NaLiNi2O4 (C2/m), +2% biaxial strain in the (001) plane, other dimensions held | PET-OMat-S (machine-learned potential) | E_strain: 6.296 meV per atom | average of the two in-plane principal stresses (tension taken as positive): 5.085 GPa
MnCoPd3Ni3 (P-4m2), +1% (001) biaxial strain, out-of-plane dimension fixed | PBE | electronic DOS in a window of about ±0.2 eV centered on the Fermi energy: 1.038 states/eV per atom | spin polarization around the Fermi energy: -72.02 % | maximum atom-resolved spin moment: 3.666 μB
Sn3S5Se (P3m1), ε_biax = +0.75% in the (0001) plane | PBE+D3(BJ) | V/N: 23 Å³/atom
HfTiZr2O8 (I-42m), +1.5% biaxial strain in the (110) plane, other dimensions held | PBE | static εr: 39
iron sesquioxide (R-3c) | WC | electronic DOS in a window of about ±0.2 eV centered on the Fermi energy: 0.772 states/eV per atom | spin polarization around the Fermi energy: -99.52 % | maximum atom-resolved spin moment: 0.906 μB [experiment: Fe2O3 (α, corundum, R-3c): ordered moment 5 μB (for Fe, approximate, neutron diffraction)]
ordered In0.5Ga0.5S (P-6m2) | HSE06@PBE | calculated band gap Eg: 1.8 eV
ordered CdSe0.5Te0.5 (Cm), ε_biax = +2% in the (001) plane | HSE06@PBE | calculated direct gap Eg,dir: 1.126 eV
GaBAsSb (P3m1) | LDA | V/N: 19 Å³/atom
MnWF6 (R-3), ε_biax = -1.6% in the (0001) plane | PBE | lattice constant a: 5.554 angstrom | lattice parameter c: 14.46 angstrom | density ρ: 4.550 g/cm³ | ⟨dNN⟩: 2.004 angstrom | shortest F–neighbor distance in the first coordination shell: 1.988 angstrom | longest F–neighbour distance in the first coordination sphere: 2.121 angstrom
ordered Sn0.25Si0.75 (R3m) | LDA | V/N: 23 Å³/atom
Ge2S3Se, sheet | PBEsol (remark: doubtful) | valence band maximum below the vacuum level: 5.8 eV
W2MoN3 (Amm2), ε_biax = +2% in the (001) plane | MACE-MPA-0 (machine-learned potential) | V/N: 10 Å³/atom
ordered AlAs0.5P0.5 (F-43m) | PBEsol | density ρ: 3.064 g/cm³ | ⟨dNN⟩: 2.397 angstrom | lattice constant a: 11.15 angstrom | average nearest-neighbor distance at the 4-coordinate P site: 2.390 angstrom
CsFeGeO4 (P6_3) | PBE+U | maximum atom-resolved spin moment: 4.230 μB
GeSn3S7Se (P3m1) | PBE+D3(BJ) | density ρ: 4.570 g/cm³ | ⟨dNN⟩: 2.558 angstrom | lattice constant a: 3.627 angstrom | lattice parameter c: 23.35 angstrom | average nearest-neighbor distance at the 6-coordinate Ge site: 2.532 angstrom
fluorite-type stannic oxide | PBE (remark: doubtful) | electronic DOS in a window of about ±0.4 eV centered on the Fermi energy: 0.022 states/eV per atom